Computed values

thermal ALD of MoSi2 on Si-terminated tetragonal MoSi2(112) from MoCl4, then Si3H8, doses: 10 Pa for 2 s then 100 Pa for 10 s, with 5 s purges / a mean-field microkinetic model on RPBE//rev-vdW-DF2 (worse than guessing on published processes) (remark: this model missed its lab check; some by-products' volatility is assumed; saturation is unsure, as dense layers rebuild the surface; etching; that may be false, as this functional puts deposition too far uphill; etching may be this functional's error) / net Mo growth per cycle (400 °C): -0.22 atoms/nm² / net Si growth per cycle (400 °C): -0.45 atoms/nm²
gas-phase dissociative electron attachment e⁻ + InMe2(O2CH) → InMe2 + O2CH⁻ / r2SCAN-D4//ωB97X-D3(BJ) (remark: not checked against measurements) / thermochemical threshold energy at 0 K: 1.17 eV
4H-SiC (P63mc), Rh on Si's site, on the hexagonal site of Si, net spin 0 μB at charge +1 and 1 μB at charge 0 / HSE (remark: such energies were too low in their lab check) / vertical emission energy if radiative (electron capture at charge +1): 1.24 eV / vertical photoionization energy (electron release from charge 0): 1.89 eV / vertical emission energy if radiative (hole capture at charge 0): 1.25 eV / vertical photoionization energy (hole release from charge +1): 1.90 eV
Sb substituting for Ga in free-standing monolayer GaS / rev-vdW-DF2 (remark: such values missed their lab check) / transition level above valence band (0/-1): 2.14 eV / transition level below conduction band (0/-1): 0.29 eV / transition level relative to the vacuum level (0/-1): -4.31 eV / transition level above valence band (-1/-2): 2.90 eV / transition level below conduction band (-1/-2): -0.47 eV / transition level relative to the vacuum level (-1/-2): -3.55 eV
hydroxylated monoclinic HfO2(-111), with 2.3 terminal OH and 2.3 bridging OH per nm², surface Hf atom (bonded to 6 O, and to N of the adsorbate; 1.7 Å below the adsorbate-free surface's top heavy atom; one of 2 alike) beside the adsorbed product of the step O-Hf(NMe2)3* → O-Hf(NMe2)(NMeCH2)* + HNMe2 (earlier: Hf(NMe2)4 binds at O-H and loses NMe2 as HNMe2), coverage 0.76 per nm² / r2SCAN ΔSCF on r2SCAN+rVV10 geometries (remark: its lab check passed, but had no case like this; its calibration, in a metal, may not carry over; the product may have lower forms; less sure for a transition metal in a compound) / core-level Hf 4f7/2 binding energy (from the vacuum level of the adsorbate-free surface, calibrated to one measured line): 21.19 eV
antiparallel bilayer of HfS2 on GaS sliding from AbbA BaC to AbbA CbA stacking, atomic planes listed from the bottom, A/B/C for anions, layers strained to share one in-plane unit cell / r2SCAN+rVV10 (remark: not checked against measurements; the shear stress is rough) / peak interlayer shear stress (out of AbbA CbA stacking): 371 MPa
interstitial O atom in the vicinity of the a-Al₂O₃/a-InGaZnO₄ interface, 5.3 Å into the amorphous InGaZnO4 from interface 2, bonded to 1 Ga + 1 O + 1 Zn at charge +2, bonded to 1 Ga + 2 In at charge -2 / HSE (remark: one site in one model; the glass itself may hold the carrier; not converged with the cell's size; its depth differs with its charge; this method missed its lab check; includes rebonding) / mass-weighted displacement ΔQ between the charge states (0/-2): 17.3 amu^½ Å
NH* + * → H* + N* on Mo(111), with * a surface site / rev-vdW-DF2 (remark: not checked against measurements) / reaction energy (each species adsorbed separately): -0.36 eV
oxygen vacancy (V_O) close to the interface between amorphous Al₂O₃ and amorphous InGaZn₄O₇, mixed Al/In coordination (2 Al, 1 In), 0.4 Å inside a-Al₂O₃ from interface 2, EF at the top of the a-InGaZn₄O₇ valence band, μ set by molecular O₂ / HSE (remark: one site in one model; a nearby site is lower; a lower state of another sort isn't counted; includes a wider rearrangement of the stack; not converged with the cell's size; an unsure charge correction; a lower structure may be missing; not checked against measurements) / formation energy (charge +2): -0.90 eV
cubic ZrO₂ (111) slab model (space group P4̄3m, 5 cation layers, no substrate), in-plane lattice relaxed, with areas as cut, bare, held to its symmetry / PBEsol on r2SCAN+rVV10 geometries (remark: not checked against measurements; keeps its phase only while its symmetry is held) / surface energy (mean of both faces): 0.97 J/m² / energy relative to the bulk monoclinic (P21/c) phase: 374.4 meV per cation / magnitude of the difference between its faces' vacuum levels: 0.09 eV
clean Ge(100) surface in the p(2×2) buckled-dimer reconstruction, etch step CF4(g) → CF3 (on 1 Ge) + F (on 1 Ge) (CF4 breaking its C-F bond), surface area of 1.28 nm² per cell / transition-state theory on r2SCAN+rVV10 (remark: not checked against measurements) / log10 of the rate of crossing the barrier in s⁻¹ (from the gas at 1 Torr, per free site, 25 °C): -19.8 / log10 of the rate of crossing the barrier in s⁻¹ (from the gas at 1 Torr, per free site, 250 °C): -9.7 / log10 of the rate of crossing the barrier in s⁻¹ (from the gas at 1 Torr, per free site, 600 °C): -4.0 / log10 of the rate constant of crossing the barrier in s⁻¹ (from the adsorbed state, 25 °C): -13.1 / log10 of the rate constant of crossing the barrier in s⁻¹ (from the adsorbed state, 250 °C): -1.8
bare TiN(100), reaction [C5H7O2]* + Ru(EtCp)2 → EtCp* + [C5H7O2]Ru(EtCp)* (Ru(EtCp)2 = bis(ethylcyclopentadienyl)ruthenium) at a full inhibitor layer of acetylacetone (enol) (bound by Hacac → C5H7O2* + ½ H2; 3.4 per nm²), 1.78 nm² cell, gas at 10 Pa / transition-state theory on rev-vdW-DF2//r2SCAN+rVV10 (remark: not checked against measurements; a structure isn't fully relaxed; a surface atom is drawn up, over an unknown barrier; from a constrained structure, not a true saddle; its electronic state is in doubt; the final products' energy is unknown; with estimated vibrations) / log10 of the net rate per site in s⁻¹, ignoring competing reactions (150 °C): -90.2 / log10 of the net rate per site in s⁻¹, ignoring competing reactions (250 °C): -73.1 / log10 of the net rate per site in s⁻¹, ignoring competing reactions (350 °C): -61.5